DFT results

Task: estimate the r2SCANh result for Rb₁₆Li₇AuAl₈H₄₈ (C2/m, #12).
Answer: heat of formation -0.33 eV/atom

Q: What does r²SCAN give for Sc₄BiS₂ (Cmcm, #63)?
A: The mass density is 5.15 g/cc, the energy above the convex hull of competing phases is 9 meV atom⁻¹, the E_coh per atom is 4.96 eV/atom and the density of states at the Fermi level is 0.38 per eV per atom.

Q: What does r²SCAN give for TaRh (Pmma, #51)?
A: The frequency of the highest optical mode at q = 0 neglecting LO–TO splitting is 209 cm⁻¹.

Task: estimate the band alignment in G0W0 (on r2SCAN's bands) result for the (010) surface of AlTaO4 (P2/c).
Answer: G₀W₀ ionisation potential (IP) 8.84 eV and EA (G0W0, most stable surface) 2.84 eV

Q: What does r²SCAN give for Co₃Ru (P-6m2, #187)?
A: The heat of formation is 0.15 eV/atom.

Q: What does r²SCAN give for zircon (ZrSiO₄)?
A: The single-particle level of the hole polaron measured from the VBM is 1.26 eV and the self-trapping energy of the hole polaron is 0.32 eV.

Task: estimate the r2SCAN+rVV10 result for Ca₂Au₂Bi (P4/mbm, #127).
Answer: heat of formation -0.80 eV/atom

Task: estimate the band alignment in G0W0 (on r2SCAN's bands) result for the (001) surface of AsS2 (C2).
Answer: G₀W₀ ionisation potential (IP) 6.22 eV and EA (G0W0, most stable surface) 3.87 eV

Q: What does r²SCAN give for Zr₃Te₂S₄ (P3m1, #156)?
A: The net magnetization is 0.00 Bohr magnetons per atom.

Task: estimate the G₀W₀@r2SCAN (with r2SCAN's spin-orbit coupling added) result for Mg₃ZnO₄ (R-3m, #166).
Answer: calculated min. direct gap (G0W0, incl. SOC) 6.26 eV and calculated difference between the direct and fundamental band gaps (G0W0+SOC) 0.05 eV

Q: What does r²SCAN give for IrZnIn (Pmmm)?
A: The mass density is 10.85 g/cc, the energy above the convex hull of competing phases is 10 meV atom⁻¹, the E_coh per atom is 3.93 eV/atom and the density of states at the Fermi level is 0.27 per eV per atom.

Q: What does r²SCAN give for LaYO₂(O₂) (Cm, #8)?
A: The heat of formation is -3.17 eV/atom.

Q: What does DD-RSH-CAM with spin-orbit coupling give for β-Ga2Se3 (Cc)?
A: The calculated band gap Eg is 2.46 eV.
In the lab, it shows a band gap of 1.98 eV (β, 300 K, indirect, optical absorption).

Task: estimate the HSE result for Zn₂GeS₄ (I-4, #82).
Answer: heat of formation -0.70 eV/atom

Q: What does r²SCAN give for DyRhSi (Pnma, #62) (remark: 4f moments left out)?
A: The net magnetization is 0.00 Bohr magnetons per atom.

Task: estimate the r²SCAN result for Ga₂Al₄O₉ (P-3c1, #165).
Answer: G-modulus 140 GPa and Young's modulus E 354 GPa